Calculated properties

V4AgAuS8 (space group #8) was studied in DFT (r2SCAN) (remark: doubtful: two programs disagree under PBEsol), where its extinction coefficient at 589 nm equals 2.380.

Within hybrid DFT (HSE06), the (110) surface plane of SrAsH (space group #11) (6.3 Å slab) is found to have an ionization energy of 4.12 eV.

A Vac(Sb)⁰ center in SrCu2SnSb2 (space group #164) (24-atom host supercell, chemical potentials taken from the elemental phases) was studied in BEEF-vdW (remark: doubtful: it includes the strain energy of another functional's geometry), where its defect formation energy equals 1.95 eV.

Within DFT (r2SCAN), the (101) surface plane of scheelite-type scandium orthovanadate (space group #88) (13.2 Å slab) is found to have an ionization energy of 6.78 eV.

A Bi(Te) center (next to 1 Hg, 1 Mg and 2 Zn) in Mg2HgZnTe4 (space group #6) (1/16 substitution) was studied in DFT-LDA (remark: doubtful: it includes the strain energy of another functional's geometry), where its substitution energy equals 1.68 eV.

Within PET-OMat-S (machine-learned potential), the (010) surface of Ni2InTe (space group Pbcm) (10.2 Å film) is found to have a surface energy of 0.71 J/m2.

Within hybrid DFT (HSE06), Ir substituting for Co in CaCoNiGe2 (space group I-4m2) (1 in 5) (remark: doubtful) is found to have a substitution energy of -1.12 eV.

A Sb(Os) center in OsCl4 (osmium(IV) chloride) (space group #65) (1/6 substitution) was studied in r2SCAN+D3(BJ), where its largest spin moment on one atom equals 1.271 μB.

The (111) surface plane of Ni3Sb (space group #221) (8.5 Å slab) was studied in DFT-LDA, where its density of states within about 0.2 eV of the Fermi level equals 0.734 states/eV per atom.

Within DFT (PBEsol), the (010) surface plane of Ni3Sb2As2 (space group #14) (9.5 Å slab) is found to have a work function of 4.67 eV.

The (010) surface plane of Rb2P2MnS6 (space group #14) (18.3 Å slab) was studied in MACE-MPA-0 (machine-learned potential), where its surface energy equals 0.14 J/m2.

The (010) surface plane of ordered GaP0.5As0.5 (space group #11) (17.6 Å slab) was studied in HSE12, where its calculated smallest direct gap equals 1.602 eV. As measured, GaP0.5As0.5 (alloy, F-43m) has a smallest direct gap of 2.04 eV (polycrystal, 1e+17 carriers per cm³, 300 K, electroreflectance).

Mg4Pd5Au (space group #123) was studied in PET-MAD-S 1.6 (machine-learned potential), where its lowest optical phonon at the zone centre (negative if imaginary) equals 51.81 cm⁻¹.

In4Bi3SbO8 (space group #166) was studied in TM (remark: doubtful: it includes the strain energy of another functional's geometry), where its energy of mixing from InBiO2 and InSbO2 in the R-3m structure equals -2.350 meV/atom.

The (100) surface plane of CoPt2Cu4 (space group #71) (4.0 Å slab) was studied in DFT (PBEsol), where its density of states within about 0.2 eV of the Fermi level equals 0.931 states/eV per atom, its spin polarisation near the Fermi level equals -57.84 % and its largest spin moment on one atom equals 1.990 μB.

Within DFT-LDA, Sn3TeSe8 (space group #166) (remark: doubtful: it includes the strain energy of another functional's geometry) is found to have an energy of formation of -0.23 eV/atom.

Within DFT (PBEsol), ScCu5Ga6Si (space group #8) (dopants close together) (remark: doubtful: the reference from which the result counts may be unsound) is found to have an interaction energy of the pair (negative for attraction) of 0.062 eV.

The (101) surface plane of ZrNb2N (space group #129) (9.4 Å slab) was studied in DFT-LDA, where its work function equals 3.39 eV.

Within DFT (PBEsol), the (001) surface plane of B1 thorium(IV) carbide (13.2 Å slab) is found to have a work function of 2.88 eV.

A neutral Cu vacancy in La2PdCuGe2 (space group P-6m2) (24-atom cell) was studied in SG4, where its density of states within about 0.4 eV of the Fermi level equals 0.663 states/eV per atom.

The (110) surface plane of Hf3Ru2Ni (space group #123) (11.3 Å slab) was studied in hybrid DFT (HSE06), where its density of states within about 0.2 eV of the Fermi level equals 0.539 states/eV per atom.

Within HISS+SOC, the (010) surface plane of Cs2BaCd2Se4 (space group #12) (6.7 Å slab) (remark: doubtful: it includes the strain energy of another functional's geometry) is found to have a surface energy of 0.48 J/m2.

A Ti(Sb)⁰ center in Ti5TaSb2 (space group #115) (32-atom supercell) was studied in DFT (r2SCAN), where its density of states within about 0.4 eV of the Fermi level equals 1.262 states/eV per atom.

Within r2SCAN-L, BaLaTi2O5 (space group #123) is found to have a density of states within about 0.4 eV of the Fermi level of 0.377 states/eV per atom.